First-principles data

Compound, Space group, Case, Method, Remark, Result, experimental value
cubic ZrN, -, "substitutional P on the N site (PN), 1 in 16", DFT (r2SCAN), -, lattice parameter along the a axis 4.637 angstrom; average nearest-neighbor distance at the 6-coordinate dopant site 2.448 angstrom; relative change in mean atomic volume 3.332 %, -
ordered Cd0.5Zn0.5C2N2S2, I-4, "neutral vacant C site (VC), 28-atom cell, from the pure elements", DFT-PBE, doubtful: it includes the strain energy of another functional's geometry, formation energy 1.85 eV, -
Al3BNP3, Amm2, -, MACE-MPA-0 (machine-learned potential), -, Hill-averaged shear modulus GH 48.19 GPa; isotropic Young's modulus in the Voigt–Reuss–Hill (VRH) scheme 124.7 GPa; max. Γ phonon freq. (computed cell) 527.0 cm⁻¹; ν_VRH 0.293; calculated Vickers hardness (empirical relation) 7.277 GPa; aggregate compressional wave velocity VP 7.860 km s⁻¹, -
Sr2CuO4, I4/mmm, "(001) surface plane, 18.1 Å film", DFT (LDA), -, work function φ 4.11 eV, -
monoclinic TiO, -, "(100) surface plane, 16.7 Å film", DFT-PBEsol, -, γ_surf 2.29 J m⁻², -
Zr4C3N, Pm-3m, -, DFT-PBEsol, -, theoretical density 6.894 g/cc; average nearest-neighbor distance 2.320 angstrom; lattice parameter along the a axis 4.641 angstrom; avg. distance from N to its 6 NNs 2.320 angstrom; avg. distance from C to its 6 NNs 2.320 angstrom, -
face-centered cubic Au, -, "(111) surface plane, 9.4 Å film", DFT (r2SCAN), -, work function φ 5.16 eV, "work function = 5.31 eV (fcc, (111) face)"
Al3As2Sb, P3m1, "substitutional Te on the As site (TeAs) (site 1 of 2), 1 in 8", DFT-PBE, -, lattice parameter along the a axis 4.225 angstrom; unit-cell edge length c 10.25 angstrom; average nearest-neighbor distance at the 4-coordinate dopant site 2.759 angstrom; relative change in mean atomic volume 2.780 %, -
Sn5SiGe6, P31m, "neutral Sn vacancy (site 2 of 2), 36-atom cell", DFT (r2SCAN), -, "avg. 1NN radial relaxation around the defect (+ outward, − inward) -0.753 angstrom; largest host-atom relaxation distance 2.473 angstrom", -
B20 PtAl, P213, -, PW91, -, density of states within about 0.2 eV of the Fermi energy 0.167 states/eV per atom, -
TeI, -, "substitutional Se on the I site (SeI) (2-fold site) in a sheet, 1 in 16", HSE03, -, maximum local spin moment 0.130 Bohr magnetons, -
HfTaC2, P4/mmm, "substitutional O on the C site (OC) (next to 2 Hf and 4 Ta), 1 in 16", DFT-PBEsol, doubtful, energy of substitution -3.04 eV, -